DFT results

| compound | symmetry | system | measured | functional | remark | result |
|---|---|---|---|---|---|---|
| rubidium chromium chloride (Rb₂CrCl₄) | I4/mmm | (001) facet, d_slab = 7.9 Å | - | MACE-MPA-0 (machine-learned potential) | - | surface energy 0.07 J/m2 |
| Hf-Co-Al compound Hf₂CoAl₃ | P6₃/mmc | - | - | DFT-PBEsol | - | density of states within about 0.4 eV of the Fermi level 0.868 states/eV per atom; spin polarisation near the Fermi level 0.41 %; largest spin moment on one atom 0.591 μB |
| BiInMn2O6 | R3 | Sn substituting for Bi, 1 in 4 | - | r²SCAN-L | - | net spin moment of the cell 33 μB; largest spin moment on one atom 4.194 μB |
| Fe-Pd-Al compound FePdAl₂ | P4/mmm | (110) facet, d_slab = 6.2 Å | - | SevenNet-l3i5 (machine-learned potential) | - | surface energy 1.69 J/m2 |
| InAl2BP4 | Amm2 | - | - | DFT-HSE06 | - | elastic Debye temperature 500.6 K |
| Pd-Au compound PdAu₈ | - | (110)-oriented film, roughly 12 Å in thickness, corresponding to a {100} face of the cubic parent | - | DFT-PBEsol | - | lattice constant a 4.073 Å; lattice constant b 12.15 Å; mean distance to the nearest neighbour 2.827 Å; height between the outermost atoms 10.04 Å |
| V₂OH₂F₂ | C2/c | - | - | PBEsol+DMFT | - | largest lasting moment of a d shell in the paramagnet 1.979 μB; largest instantaneous moment of a d shell 2.295 μB |
| Ti₂VS₄Te₂ | C2/m | - | - | rev-vdW-DF2 | - | net moment 0.22 μB/atom |
| niobium titanium germanide (Nb₂TiGe₂) | P4/mbm | - | - | SevenNet-0 (machine-learned potential) | - | bulk modulus 157 GPa |
| Sc-Au-Ga compound Sc₃AuGa₂ | P4/mmm | - | - | DFT-PBEsol | - | bulk modulus 94 GPa |
| CaCo6As4 | P-6m2 | Fe substituting for Co (11-fold site), 1 in 18 | - | HSE12s | - | density of states within about 0.4 eV of the Fermi level 0.170 states/eV per atom; spin polarisation near the Fermi level 72.18 %; net spin moment of the cell 35 μB; largest spin moment on one atom 3.322 μB |
| rubidium ruthenium chloride (RbRuCl₆) | R3̄m | Br incorporated on the Cl sublattice, on 1 of 24 sublattice sites | - | AM05 | - | calculated widest gap near the Fermi level 0.563 eV; calculated gap between filled and empty levels 0.563 eV |
| ytterbium silicide (Yb₃Si₅) | P31m | - | - | DFT-HSE06 | - | density of states within about 0.4 eV of the Fermi level 0.380 states/eV per atom |
| Fe3Co2PtNi6 | Pmm2 | neutral Fe-on-Pt antisite, 48-atom cell, from the pure elements | - | DFT-PBEsol | - | defect formation energy 0.55 eV |
| Au | Im3̄m | (311) facet, d_slab = 12.2 Å | Au (fcc, Fm-3m): mean surface energy 1.4 J/m² | DFT-HSE06 | doubtful: it includes the strain energy of another functional's geometry | surface energy 0.83 J/m2 |
| chalcopyrite CuAlTe₂ | - | Mn incorporated on the Cu sublattice, on 1 of 8 sublattice sites | - | r²SCAN+rVV10 | doubtful: it includes the strain energy of another functional's geometry | substitution energy 0.69 eV |
| Ba-Mg-Au-Ag compound BaMg₂AuAg | I4mm | - | - | r²SCAN+SOC | - | energy of formation -0.44 eV/atom |
| La2RhSe | R-3m | - | - | DFT-r2SCAN | - | lattice constant a 4.183 Å; lattice constant c 22.00 Å; density 6.870 g/cm³; mean distance to the nearest neighbour 2.981 Å; shortest distance between two atoms 2.927 Å |
| NiAl2 | C2/m | (100) surface, 12.8 Å film | - | EAM (force field) | - | surface energy 1.26 J/m2 |
| Nb5Ga3 | I4/mcm | (101) surface, 9.0 Å film | - | r²SCAN+SOC | - | work function 4.06 eV |
| Au5Ag | P-6m2 | Ga substituting for Au (site 3 of 3), 20% Ga | - | LDA+SOC | - | density of states within about 0.4 eV of the Fermi level 0.301 states/eV per atom |
| Mn-Pd-Co-Ni compound MnPdCo₅Ni | Amm2 | - | - | PET-OMat-S (machine-learned potential) | - | energy of formation 0.05 eV/atom |
| rubidium sodium arsenide (Rb₂NaAs) | P6₃/mmc | Ge incorporated on the As sublattice, on 1 of 8 sublattice sites | - | DFT-HSE06 | - | calculated gap between filled and empty levels 0.151 eV; net spin moment of the cell 1 μB; largest spin moment on one atom 0.458 μB |
| scandium gallium aluminum nitride (Sc₃GaAlN₅) | Imm2 | - | - | DFT-PBEsol | - | calculated smallest direct gap 1.025 eV |